Simulation summary

Nb$_{\mathrm{Ti}}^{×}$ (next to 6 N) in Ti$_2$Nb$_2$CN$_3$ in P4/mmm, #123 (32-atom supercell, elemental reference states) was studied in PET-OMat-S (machine-learned potential), where its defect formation enthalpy ΔH$_f$ equals 1.57 eV.

V$_{\mathrm{Se}}^{×}$ (next to 1 Pt and 2 Sn) in a sheet of Sn$_2$PtS$_4$Se$_2$ (27-atom supercell, elemental reference states) was studied in DFT (LDA) (remark: doubtful: it includes the strain energy of another functional's geometry), where its defect formation enthalpy ΔH$_f$ equals 1.70 eV.

Within DFT-PBEsol, Zn$_{\mathrm{Sn}}^{×}$ (4-fold site) in CaZn$_2$Sn$_2$ in P4/nmm, #129 (30-atom supercell, elemental reference states) (remark: doubtful) is found to have a defect formation enthalpy ΔH$_f$ of -0.08 eV.

Within DFT-PBEsol, Cd$_{\mathrm{Pb}}^{×}$ (site 2 of 2) in Pb$_3$Cd$_2$S$_5$ in C2/m, #12 (30-atom supercell, elemental reference states) is found to have a defect formation enthalpy ΔH$_f$ of 0.08 eV.

Cd$_{\mathrm{i}}^{×}$ in Sr$_2$CdO$_3$ in Imm2, #44 (30-atom supercell, elemental reference states) was studied in MACE-MPA-0 (machine-learned potential) (remark: doubtful), where its defect formation enthalpy ΔH$_f$ equals 2.75 eV.

Within DFT-r2SCAN, V$_{\mathrm{Ta}}^{×}$ (site 2 of 3) in Ta$_3$WMo$_8$ in P1, #1 (24-atom supercell, elemental reference states) is found to have a defect formation enthalpy ΔH$_f$ of 4.39 eV.

V$_{\mathrm{Mg}}^{×}$ (site 4 of 4) in Mg$_4$Pt$_5$Sn$_6$ in Cm, #8 (45-atom supercell, elemental reference states) was studied in DFT-r2SCAN, where its defect formation enthalpy ΔH$_f$ equals 2.37 eV.

V$_{\mathrm{O}}^{×}$ in Y$_4$Ga$_2$O in I4/mmm, #139 (35-atom supercell, elemental reference states) was studied in MACE-MPA-0 (machine-learned potential), where its defect formation enthalpy ΔH$_f$ equals 6.36 eV.

V$_{\mathrm{Te}}^{×}$ (site 2 of 3) in ordered In$_{0.8}$Ga$_{0.2}$Te$_{0.6}$Se$_{0.4}$ in Cm, #8 (30-atom supercell, elemental reference states) was studied in DFT-r2SCAN (remark: doubtful: it includes the strain energy of another functional's geometry), where its defect formation enthalpy ΔH$_f$ equals 0.85 eV.

V$_{\mathrm{Mo}}^{×}$ (site 1 of 2) in Mo$_2$Ir$_5$Pt in Amm2, #38 (32-atom supercell, elemental reference states) was studied in SCAN+rVV10 (remark: doubtful: it includes the strain energy of another functional's geometry), where its defect formation enthalpy ΔH$_f$ equals 2.60 eV.

Within DFT (LDA), H$_{\mathrm{i}}^{×}$ in TlGeSbBr$_6$ in P312, #149 (27-atom supercell, elemental reference states) (remark: doubtful: it includes the strain energy of another functional's geometry) is found to have a defect formation enthalpy ΔH$_f$ of 2.20 eV.

Within DFT-PBEsol, a neutral Rh vacancy in Ta3V3Rh2 in R32 (32-atom cell, from the pure elements) is found to have a defect formation enthalpy ΔH$_f$ of 4.87 eV.

Within PET-OMAD-S (machine-learned potential), V$_{\mathrm{Ga}}^{×}$ in Mg$_5$Ga$_4$Al$_4$ in P-1, #2 (26-atom supercell, elemental reference states) is found to have a defect formation enthalpy ΔH$_f$ of 0.86 eV.

V$_{\mathrm{Mg}}^{×}$ (site 2 of 2) in Mg$_2$Cd$_3$ZnTe$_6$ in Cm, #8 (36-atom supercell, elemental reference states) was studied in DFT-r2SCAN, where its defect formation enthalpy ΔH$_f$ equals 4.08 eV.

Within r²SCAN+SOC, V$_{\mathrm{Al}}^{×}$ (site 2 of 3) in Ba$_2$MgGa$_3$Al$_4$ in P-4m2, #115 (30-atom supercell, elemental reference states) (remark: doubtful: it includes the strain energy of another functional's geometry) is found to have a defect formation enthalpy ΔH$_f$ of 0.90 eV.

V$_{\mathrm{Sc}}^{×}$ (14-fold site) in Sc$_4$Zn$_3$Al in R-3m, #166 (32-atom supercell, elemental reference states) was studied in r²SCAN+D3(BJ), where its defect formation enthalpy ΔH$_f$ equals 2.54 eV.

Within MACE-MPA-0 (machine-learned potential), Ba$_{\mathrm{i}}^{×}$ in ordered Ba$_{0.5}$Ca$_{0.5}$Pd$_5$ in Pmmm, #47 (24-atom supercell, elemental reference states) is found to have a defect formation enthalpy ΔH$_f$ of 1.67 eV.

A neutral W vacancy (site 2 of 2) in Ta4W3Ru in Pmmm (32-atom cell, from the pure elements) was studied in DFT-PBEsol, where its defect formation enthalpy ΔH$_f$ equals 3.03 eV.

V$_{\mathrm{In}}^{×}$ (site 3 of 8) in a sheet of ordered InSe$_{0.75}$S$_{0.25}$ (32-atom supercell, elemental reference states) was studied in DFT-r2SCAN (remark: doubtful: the cells may differ in a second way, such as a distortion that only some of them made, so their differences needn't come from the stated change), where its defect formation enthalpy ΔH$_f$ equals 2.91 eV.

La$_{\mathrm{i}}^{×}$ in LaRuNAs in P4/nmm, #129 (32-atom supercell, elemental reference states) was studied in DFT-HSE06 (remark: doubtful: it includes the strain energy of another functional's geometry), where its defect formation enthalpy ΔH$_f$ equals 2.86 eV.

P$_{\mathrm{Al}}^{×}$ (site 1 of 2) in InAl$_2$BP$_4$ in R3m, #160 (32-atom supercell, elemental reference states) was studied in DFT (LDA) (remark: doubtful: it includes the strain energy of another functional's geometry), where its defect formation enthalpy ΔH$_f$ equals 2.72 eV.

A neutral Br vacancy in La5Sn3Br in P63/mcm (36-atom cell, from the pure elements) was studied in optPBE-vdW (remark: doubtful: it includes the strain energy of another functional's geometry), where its defect formation enthalpy ΔH$_f$ equals 3.63 eV.

V$_{\mathrm{Ba}}^{×}$ in BaSeS in Cmcm, #63 (30-atom supercell, elemental reference states) was studied in r²SCAN+D4 (remark: doubtful: it includes the strain energy of another functional's geometry), where its defect formation enthalpy ΔH$_f$ equals 6.10 eV.

Within DFT-PBEsol, Y$_{\mathrm{Al}}^{×}$ in YSc$_2$AlN$_4$ in C2/m, #12 (32-atom supercell, elemental reference states) is found to have a defect formation enthalpy ΔH$_f$ of -1.26 eV.